Calculated properties

According to DFT-r2SCAN, the (100) surface of rutile HfO2 (P42/mnm) has a surface energy γ of 1.49 J/m².
At the DFT-r2SCAN level, the (11-23) surface of NaAgIn2Se4 (R-3m) shows a surface energy γ of 0.38 J/m².
At the DFT-r2SCAN level, Ba₃CaMg₅Bi₆(401) (Cm) (remark: may be polar) shows a surface energy γ of 0.48 J/m².
According to DFT-r2SCAN, HfWRe₂N₆(001) (C222₁) (remark: may be polar) has a surface energy γ of 3.23 J/m².
According to r2SCAN+rVV10, Ba₂Ge₂Te₅(011) (Pna2₁) has a surface energy γ of 0.43 J/m².
At the r2SCAN+rVV10 level, the (011) surface of KAlO2 (Pna21) shows a surface energy γ of 1.33 J/m².
According to DFT-r2SCAN, Nb₁₉Ge₅(32̄1̄2) (P3̄) has a surface energy γ of 2.19 J/m².
At the DFT-r2SCAN level, BaSrAg₂O₄(103) (P4/mmm) shows a surface energy γ of 0.86 J/m².